First-principles data

triclinic Rb4Cd4O2Se3S (space group P1) was studied in HSE, where its average bond length from S to its 3 closest atoms equals 2.612 Å.
Within PBEsol+DMFT, a (101)-oriented surface of tetragonal Tl2MnCl2Br4 (space group I4/mmm) (11.4 Å thin film) is found to have a largest lasting magnetic moment of any d shell in the paramagnetic regime of 3.336 Bohr magnetons and a max. d-shell μ_inst of 3.542 Bohr magnetons.
Within r²SCAN, neutral antisite calcium on the arsenic sublattice (Ca_As) in hexagonal Ca3AsP2 (space group P-62m) (pure-element reservoirs, 36-atom supercell) (remark: doubtful) is found to have a defect formation energy of 4.53 eV.
Within PBEsol+SOC, a (001)-oriented surface of orthorhombic SmVO3 (space group Pnma) (5.4 Å thin film) is found to have a D(E) averaged from about 0.2 eV below to about 0.2 eV above EF of 1.462 states/eV per atom, a largest on-site spin moment of 5.325 Bohr magnetons and a magnitude of the largest atomic orbital magnetic moment of 1.530 Bohr magnetons.
The (001) surface of YFeAl4 (space group Pmma) (13.3 Å film) was studied in mBEEF, where its WF equals 3.73 eV.
A (11-20)-oriented surface of monoclinic PtPd2Au (space group C2/m) (5.6 Å thin film) was studied in vdW-DF2, where its WF equals 5.31 eV.
Within PBEsol+DMFT, ZrNbTe4 (space group C2/m) is found to have a largest lasting magnetic moment of any d shell in the paramagnetic regime of 0.257 Bohr magnetons and a max. d-shell μ_inst of 1.779 Bohr magnetons.
The (100) surface of ScCoNiGe2 (space group I-4m2) (5.7 Å film) was studied in HSE, where its D(E) averaged from about 0.2 eV below to about 0.2 eV above EF equals 0.310 states/eV per atom, its DOS spin polarization near EF equals 8.50 % and its largest on-site spin moment equals 1.687 Bohr magnetons.